1. AlInCaSe<sub>4</sub> in I-4, #82: PET-OMat-S (machine-learned potential) Voigt–Reuss–Hill shear modulus 9.04 GPa, VRH Young's modulus 23.56 GPa, elastic modulus C<sub>11</sub> 41.77 GPa, elastic modulus C<sub>12</sub> 15.94 GPa, elastic modulus C<sub>13</sub> 17.37 GPa, elastic modulus C<sub>33</sub> 17.26 GPa
2. SnCdCuAgS<sub>4</sub> in I-4, #82: PET-MAD-S 1.6+D3(BJ) (machine-learned potential) Voigt–Reuss–Hill shear modulus 16.10 GPa, VRH Young's modulus 44.59 GPa, elastic modulus C<sub>11</sub> 77.71 GPa, elastic modulus C<sub>12</sub> 62.20 GPa, elastic modulus C<sub>13</sub> 57.49 GPa, elastic modulus C<sub>33</sub> 72.40 GPa
3. NbHfYO<sub>6</sub> in P-31c, #163: SevenNet-0 (machine-learned potential) Voigt–Reuss–Hill shear modulus 60.14 GPa, VRH Young's modulus 157.9 GPa, elastic modulus C<sub>11</sub> 259.1 GPa, elastic modulus C<sub>12</sub> 131.7 GPa, elastic modulus C<sub>13</sub> 99.78 GPa, elastic modulus C<sub>33</sub> 149.9 GPa
4. Al<sub>2</sub>GaP<sub>2</sub>Sb in P3m1, #156: PBEsol Voigt–Reuss–Hill shear modulus 39.05 GPa, VRH Young's modulus 99.22 GPa, elastic modulus C<sub>11</sub> 131.1 GPa, elastic modulus C<sub>12</sub> 46.12 GPa, elastic modulus C<sub>13</sub> 37.64 GPa, elastic modulus C<sub>33</sub> 143.3 GPa